Calculated properties

crystal & symmetry & method & calculated absorption onset relative to the band gap [eV] & energy at which direct absorption first reaches 10 per micrometre [eV] & direct absorption coefficient at 589 nm [per μm] & maximum theoretical PV efficiency for a 0.5-micrometer-thick absorber (direct absorption only) [%] \\
\hline
YTeI & Pmmn, #59 & r²SCAN+rVV10 shifted to the HSE06 gap & 0.74 & 2.99 & 0.00 & 5.9 \\
Ba$_{5}$Bi$_{2}$O$_{2}$ & C2/m, #12 & r²SCAN shifted to the HSE06 gap + spin-orbit coupling & 0.07 & 1.66 & 26 & 31.0 \\
K2BaBiH & P4/mmm & r²SCAN shifted to the HSE06 gap + spin-orbit coupling & 0.23 & 1.70 & 16 & 11.1 \\
K3LiCe2S6 & C2/m & r²SCAN+rVV10 shifted to the HSE06 gap & 0.13 & 2.70 & 0.00 & 10.0 \\